Simulation summary

## α-cristobalite SiO₂(101) with a single-silanol density of 4.9 nm⁻², band of the O-H stretch of weakly hydrogen-bonded OH bonded to Si (2 modes per cell) at the reacting site after the step O-H* + Si(nPr)Cl3 → O-SiCl3* + C3H8, cell area 1.6 nm²
r2SCAN+rVV10 results
remark: such values missed their lab check in r2SCAN+rVV10; the product may have lower forms
harmonic wavenumber of the band's lowest mode: 3751 cm-1
harmonic wavenumber of the band's highest mode: 3763 cm-1

## otherwise H-covered Si(001)-2×1, band of the umbrella of SiH3 bonded to Ge (2 modes per cell) at the reacting site after the step Si2H6(g) → SiH3* + SiH3* (at neighbouring atoms of two dimers in one row (bare Ge and bare Ge)), 2.4 nm² cell
r2SCAN+rVV10 results
remark: the product may have lower forms
harmonic wavenumber of the band's lowest mode: 845 cm-1
harmonic wavenumber of the band's highest mode: 865 cm-1

## NH₂/NH-terminated β-Si₃N₄(0001) (6.0 NH₂ nm⁻², 6.0 NH nm⁻²), band of the antisymmetric C-H stretch of CH3 bonded to O (5 modes per cell) at the reacting site after the step N-H* + Hf(OMe)4 → N-Hf(OMe)3* + MeOH, cell area 1.5 nm²
r2SCAN+rVV10 results
remark: such values missed their lab check in r2SCAN+rVV10; the product may have lower forms
harmonic wavenumber of the band's lowest mode: 2974 cm-1
harmonic wavenumber of the band's highest mode: 3020 cm-1